Simulation summary

[PET-MAD-S 1.6 (machine-learned potential)] monoclinic molybdenum diarsenide (MoAs2) (space group C2/m), +6.75% shear strain between [001] and [010]: lowest optical-branch frequency at the BZ center (negative for an imaginary mode) = 127.1 cm^-1
[DFT (PBEsol)] Ga2BP3 (space group P3m1): C13 = 48.35 GPa, C33 = 240.1 GPa, C44 = 59.79 GPa, Hill-averaged Poisson ratio = 0.232, hardness (Vickers, empirical estimate) = 9.897 GPa, aggregate compressional wave velocity V_P = 6.917 km s⁻¹
[v2-sregTM] TaCo2Ga (space group Fm-3m), -3.6% biaxial strain in the (001) plane: magnetic moment = 0.50 μ_B/atom
[r2SCAN meta-GGA] tetragonal PtCoY2B (space group P4/mmm), +1.5% biaxial strain in the (110) plane: D(E) averaged from about 0.2 eV below to about 0.2 eV above E_F = 0.622 states/eV per atom, strain energy per atom = 5.246 meV atom⁻¹, ⟨σ_∥⟩ (tension positive) = 3.048 GPa
[HSE06 hybrid DFT] orthorhombic Ni2LaCaSi4 (space group Amm2): D(E) averaged from about 0.2 eV below to about 0.2 eV above E_F = 0.312 states/eV per atom, Voigt–Reuss–Hill shear modulus = 64.02 GPa, aggregate Young's modulus Y (VRH) = 160.2 GPa, Hill-averaged Poisson ratio = 0.251, aggregate compressional wave velocity V_P = 6.262 km s⁻¹, aggregate shear-wave velocity V_S = 3.611 km s⁻¹
[HSE06 hybrid DFT] CsPbBr3 (space group R-3c), +3% biaxial strain in the (0001) plane: relative change in the (0001) interplanar spacing = -3.718 %
[r2SCAN meta-GGA] tetragonal LuLiS2 (space group I4_1/amd): direction-averaged optical dielectric constant = 5.604, directionally averaged long-wavelength refractive index = 2.367, linear birefringence (e-ray index minus o-ray index) = -0.052
[r2SCAN meta-GGA] rhombohedral LiLuSSe (space group R-3m): hole eff. mass (directional harmonic avg.) = 0.585 m_0
[TASK] rhombohedral Bi2Ca3Ba3SbH3 (space group R32): calculated energy gap = 1.80 eV
[HSE12s] rhombohedral MoV2N3 (space group R32), on the lattice of Ta2MoN3: D(E) averaged from about 0.2 eV below to about 0.2 eV above E_F = 0.364 states/eV per atom
[HSE06 hybrid DFT] triclinic ordered SrAs0.25P2.75 (space group P1), on the lattice of Ba4AsP11: calculated E_g^dir = 2.171 eV
[EAM (force field)] tetragonal PdPtNi2 (space group P4/mmm): C44 = 88.72 GPa, Hill-averaged Poisson ratio = 0.373, aggregate compressional wave velocity V_P = 4.463 km s⁻¹, aggregate shear-wave velocity V_S = 2.008 km s⁻¹, θ_D from elastic constants = 288.5 K
[PET-MAD-S 1.6 (machine-learned potential)] Cu5Au (space group C2/m): cell volume per atom = 12.6 Å³/atom
[rVV10] monoclinic elemental iodine (I) (space group P2/c), +2% biaxial strain in the (001) plane: calculated energy gap = 0.75 eV; vs experiment: unstrained I (Cmce): band gap = 1.25 eV
[HISS] trigonal PtLaAsO6 (space group P312): calculated E_g^dir = 5.463 eV, Voigt–Reuss–Hill shear modulus = 70.16 GPa, aggregate Young's modulus Y (VRH) = 186.3 GPa, C11 = 320.9 GPa, C12 = 170.8 GPa, C13 = 116.9 GPa
[HSE06 hybrid DFT] orthorhombic AlRuTi2 (space group Immm): lowest optical-branch frequency at the BZ center (negative for an imaginary mode) = 191.1 cm^-1
[DFT-LDA] KLiO (space group P4/nmm): cell volume per atom = 12.1 Å³/atom
[BEEF-vdW] orthorhombic MnTiBaAs2O (space group Pmmm): D(E) averaged from about 0.2 eV below to about 0.2 eV above E_F = 0.473 states/eV per atom, spin polarisation in the vicinity of the Fermi level = 7.80 %, max. atomic spin moment m_s = 3.345 Bohr magnetons
[DFT-LDA] rhombohedral ordered ScAsS0.5Te2.5 (space group R3m): conduction-band effective mass = 2.20 m_0
[HSE06 hybrid DFT] orthorhombic lithium metastannate (Li2SnO3) (space group Cmc2_1): calculated E_g^dir = 3.786 eV
[HSE06 hybrid DFT] tetragonal CaSiO2S (space group P4mm): calculated E_g^dir = 2.596 eV
[rev-vdW-DF2] trigonal CaSrNI (space group P-3m1): cell volume per atom = 24.5 Å³/atom
[DFT (PBEsol)] monoclinic PbNa2GeTeSe3 (space group Cm): bulk modulus B_0 = 28 GPa
[HSE06 hybrid DFT] monoclinic ordered CsK0.5Rb0.5PtC2 (space group Cm): calculated E_g^dir = 1.912 eV